Simulation summary

HgBr2 (space group P-3m1), freestanding sheet, 2 layers thick by rev-vdW-DF2 -> electron affinity 5.4 eV
2H-CuAlO$_2$ (space group No. 194), B on the Cu site, 1/8 substitution by GGA-PBEsol -> substitution energy 2.1 eV
Ti2PdS6 (space group P-1), freestanding sheet, 3 layers thick by HSE12 -> electron affinity 5.0 eV
Zr3HfTi2Ge2P (space group Amm2) by optB86b-vdW -> density of states within about 0.4 eV of the Fermi level 0.492 states/eV per atom
In2Al2BAs5 (space group R3m) by GGA-PBEsol -> formation energy -0.1 eV/atom
Ba2S (space group P4/nmm) by SCAN+rVV10 -> density of states within about 0.4 eV of the Fermi level 0.762 states/eV per atom
MnAl (space group Pm-3m), Cu substituting for Mn, 1 in 16 by r²SCAN+rVV10 -> density of states within about 0.4 eV of the Fermi level 0.490 states/eV per atom, spin polarisation near the Fermi level -37.92 %, net spin moment of the cell 48.27 μB, largest spin moment on one atom 3.400 μB
Hf2CSi(11-20) slab (space group P6_3/mmc), 6.5 Å thick layer by r²SCAN -> work function 3.3 eV
ordered PbZr0.5Ti0.5O3 (space group R3m), point defect In_Pb (site 2 of 2), 1 out of 8 by r²SCAN+rVV10 -> net spin moment of the cell 1 μB, largest spin moment on one atom 0.246 μB
TiNiZnIn (space group F-43m) by PET-OMat-S (machine-learned potential) -> shear modulus (Hill average) 34.06 GPa, Young's modulus (Hill average) 93.18 GPa, elastic constant C11 139.2 GPa, elastic constant C12 106.5 GPa, elastic constant C44 55.49 GPa, Poisson's ratio (Hill average) 0.368
Be4B (space group P4/nmm) by r²SCAN+D4 -> density of states within about 0.4 eV of the Fermi level 0.084 states/eV per atom
MgAg2SnTeSe3 (space group Cm) by r²SCAN -> formation energy -0.5 eV/atom
Au2GaTe3 (space group Cc), point defect I_Te (site 3 of 3), 1 out of 18 by r²SCAN -> density of states within about 0.4 eV of the Fermi level 0.352 states/eV per atom
Mg7In2Ga2(100) slab (space group C2/m), 3.4 Å thick layer by HSE06 (remark: doubtful: it includes the strain energy of another functional's geometry) -> surface energy 0.8 J/m2
Ta3W4Mo(110) slab (space group P4/mmm), 4.5 Å thick layer by r²SCAN+SOC (remark: doubtful: it includes the strain energy of another functional's geometry) -> surface energy 3.2 J/m2
IrSiTe(001) slab (space group P2_1/c), 14.5 Å thick layer by r²SCAN -> calculated band gap 0.0 eV